Computed values

- LaC2BrO6 in C2/c: r²SCAN average Bader volume of La 18.9 Å3, average Bader volume of C 3.0 Å3, average Bader volume of Br 29.1 Å3, average Bader volume of O 15.3 Å3